formula & symmetry & method & remark & result & measured \\
\hline
Pt3Sr2O8 & R-3m & GGA-PBE & - & net spin moment 0.00 μB/atom & - \\
LaMn3Cr4O12 & Im-3 & r2SCAN+U & - & incompressibility 218 GPa & - \\
inverse perovskite TlCa3N & - & GGA-PBE & - & theoretical density 4.64 g/cm3; signed distance to the hull of all other phases (positive above) 23 meV/atom; cohesive energy (E_coh) 3.23 eV/atom; density of states at the Fermi energy 0.64 per eV per atom & - \\
RuMnCa2O6 & P2_1/c & r2SCAN+U & - & net spin moment 0.10 μB/atom & - \\
Mn4NiF10 & P4_2/mnm & r2SCAN+U & - & formation energy per atom -2.82 eV/atom & - \\
FeO2H & I4_1md & r²SCAN & - & formation energy per atom -1.34 eV/atom & FeO2H (goethite, Pnma): formation enthalpy = -558.98 kJ/mol (298 K) \\
FeCsO2 & I-42d & r2SCAN+rVV10 & - & volume 18.0 Å3/atom & - \\
SnPd2La2 & P4/mbm & r²SCAN & - & theoretical density 8.17 g/cm3; signed distance to the hull of all other phases (positive above) -22 meV/atom; cohesive energy (E_coh) 4.82 eV/atom; density of states at the Fermi energy 0.52 per eV per atom & - \\
Fe2Co3F15 & C2/c & r2SCAN+U & - & maximum magnetic moment on an individual atom 4.08 μB; saturation magnetisation μ_0M_s 0.00 T; ferromagnetic stabilization energy relative to the lowest competing magnetic order -134 meV per magnetic atom & - \\
K3Mo5O15 & P4/mbm & r2SCAN+U & the magnetic order is undecided & maximum magnetic moment on an individual atom 0.36 μB; saturation magnetisation μ_0M_s 0.09 T; Fermi-level spin polarization magnitude 20 % & - \\
RuTiP2 & P6_3/mmc & the learned potential PET-MAD, at its own relaxed structure and not DFT's & - & MLIP-relaxed volume 14.58 Å3/atom; ML-potential energy of formation for structures optimised with the same potential -0.770 eV/atom; MLIP energy above competing phases (MLIP-relaxed structures) 243 meV/atom & - \\
KOCN & R3m & r²SCAN & - & theoretical density 1.70 g/cm3; cohesive energy (E_coh) 5.10 eV/atom & - \\
CoSbO4 & P2/c & r2SCAN+U & - & net spin moment 0.00 μB/atom & - \\
WHgCa2O6 & P2_1/c & r²SCAN & - & theoretical density 7.13 g/cm3; signed distance to the hull of all other phases (positive above) 83 meV/atom; cohesive energy (E_coh) 5.37 eV/atom & - \\
ordered Cs1.5K0.5O & R-3m & HSE06 & - & calculated smallest direct gap 2.08 eV; theoretical density 3.87 g/cm3; signed distance to the hull of all other phases (positive above) 4 meV/atom & - \\
V2CuNaO6 & R3 & the RPA on the volume (on PBEsol's orbitals) & - & volume in the random-phase approximation 10.70 Å3/atom & - \\